Formula & Case & Method & Remark & Average initial-state O 1s chemical shift referenced to the mean peak position in amorphous Al$_{2}$O$_{3}$ between 3 and 5.5 Å from the metal [eV] & Minimum initial-state O 1s core-level shift relative to the mean line in amorphous Al$_{2}$O$_{3}$ 3 to 5.5 Å from the metal [eV] & Maximum initial-state contribution to the O 1s binding-energy shift, measured from the mean line 3 to 5.5 Å into the amorphous Al$_{2}$O$_{3}$ from the metal [eV] \\
\hline
amorphous Al$_{2}$O$_{3}$ sandwiched between two Pt(111) electrodes & model's 9 O atoms bonded to two Al and one Pt in the amorphous Al2O3 in a stack & PBEsol on r2SCAN geometries & atoms' shifts narrowly missed their lab check; one small model of the interface; the shift's zero is unsure by a few tenths of an eV & 0.52 & 0.16 & 0.89 \\